Simulation summary

[r²SCAN] a-InGaZnO4 cooled at a rate of 270 × 10¹² K/s, Zn atom (bonded to 5 O; 3.46 Å from the defect) at an O vacancy (charge 0; the missing O was bonded to 2 Ga and 1 Zn; nearest metals Zn at 1.6 Å, Ga at 1.8 Å, Ga at 1.8 Å, Zn at 3.2 Å and In at 3.4 Å) (remark: not checked against measurements; a learned potential made the glass; with the core hole its sign may differ): initial-state zinc 1s core-electron binding energy minus its mean value in the film without defects = 0.10 eV, initial-state zinc 1s core-electron binding energy minus that of the same atom without the defect = 0.15 eV